First-principles data

compound; space group; theory; result
orthorhombic GdBaLiO3; Cmcm; DFT (r2SCAN); "effective hole mass parallel to a 2.3 m₀; hole effective mass along the b axis 2.8 m₀; c-axis hole effective mass 7.6 m₀"
CrCoRu2; P4/mmm; r2SCAN+SOC; "magnetic anisotropy constant K 1.61 MJ/m³; magnetocrystalline anisotropy energy 0.26 meV per magnetic atom; spin magnetization μ₀M 0.09 T"
Sc2NiSn; P21/m; DFT (r2SCAN); "average Bader charge of Sc 1.47 e; average Bader charge of Ni -1.54 e; average Bader charge of Sn -1.39 e"
orthorhombic Pd4Mg3Ca2; Cmce; DFT (r2SCAN); "plasma frequency ω_p 3.28 eV; rms electron group velocity at E_F 5.02 ×10⁵ m/s; product of electrical resistivity ρ and carrier mean free path λ 24.7 ×10⁻¹⁶ Ω m²; smallest intraband plasma frequency 3.07 eV; Drude plasma energy (maximum over directions) 3.53 eV; product of resistivity and electron mean free path along the most favourable axis 22.1 ×10⁻¹⁶ Ω m²"
tetragonal CoTa4P; I422; DFT (r2SCAN); "Ta 5d orbital occupancy per atom 4.1; DOS-weighted average of E − E_F over occupied Ta 5d states -2.45 eV; Co 3d orbital occupancy per atom 7.8; DOS-weighted average of E − E_F over occupied Co 3d states -2.22 eV; P 3p orbital occupancy per atom 3.6; DOS-weighted average of E − E_F over occupied P 3p states -5.56 eV"
monoclinic ZnPSeS2; C2/m; r2SCAN+rVV10; "Zn 3d orbital occupancy per atom 10; Zn 3d-band center vs. VBM (occupied states) -6.47 eV; P 3p orbital occupancy per atom 3.0; Se 4p orbital occupancy per atom 4.6; Se 4p-band center vs. VBM (occupied states) -2.49 eV; S 3p orbital occupancy per atom 4.7"
CaWON2; P1; DFT (r2SCAN); cohesive energy with SOC 6.00 eV per atom
Ca2AlTiO6; P21/c; DFT (r2SCAN); heat of formation -3.14 eV per atom